Computed values

r2SCAN+rVV10 predicts that Sn2Ge2SeSTe2 (space group Pm) has a reciprocal of the direction-averaged inverse hole effective mass of 0.261 m0 and a mixing energy relative to SnGeSTe and SnGeSeTe in the Pm structure of 5.581 meV/atom.

rVV10 gives HfZr2S3Se3 (space group R3) a reciprocal of the direction-averaged inverse hole effective mass of 0.320 m0, a Hill-averaged shear modulus GH of 23.31 GPa, a Hill-averaged Young's modulus of 57.86 GPa, a C11 of 119.6 GPa and a C12 of 26.03 GPa.

AM05 predicts that the magnesium zinc vanadium oxide Mg2ZnV2O8 (space group C2/m) has a reciprocal of the direction-averaged inverse hole effective mass of 1.574 m0.

r2SCAN+D3(BJ) gives an ultrathin sheet of LaAt3 (space group Cmcm) (number of layers: 1) a reciprocal of the direction-averaged inverse hole effective mass of 0.418 m0.